Compound  System  Theory  Remark  Pair interaction energy at an interatomic distance of 0.7 Å [eV]  Pair interaction energy at an interatomic distance of 0.8 Å [eV]  Pair interaction energy at an interatomic distance of 0.9 Å [eV]  Pair interaction energy at an interatomic distance of 1 Å [eV]  Pair interaction energy at an interatomic distance of 1.1 Å [eV]  Pair interaction energy at an interatomic distance of 1.2 Å [eV]
free pair of neutral germanium and niobium atoms  lowest electronic state found, relative to the separate atoms  scalar-relativistic r²SCAN  not checked against measurements  614.8  368.9  232.3  149.7  97.18  62.59